First-principles data

1. bismuth segregated at the Cu(111)∥Ru(0001) coincidence interface, most stable site, one solute atom per 0.72 nm², matched at 13:12 surface cells, rotated by 16.1°, Ru strained by -2.7% and -2.7%: r2SCAN meta-GGA (remark: an idealized interface, with no sites tried inside the Ru) minimum Bi-Ru distance from the solute 2.57 Å, minimum Bi-Cu distance from the solute 2.60 Å, Bader charge of solute Bi 0.26 e, atomic volume of the Bi solute (Voronoi) 14.3 Å³